Computed values

Compound; Space group; Theory; Remark; Energy relative to the composition-weighted average of Pd₅Te and Pt₅Te in their C2/m forms [meV per atom]
PdPt₄Te; Cm, No. 8; PBEsol; doubtful: the cell and its end members may not have kept one structure; -21.41
Pd₂Pt₃Te; C2/m, No. 12; optB88-vdW; doubtful: it includes the strain energy of another functional's geometry; -44.30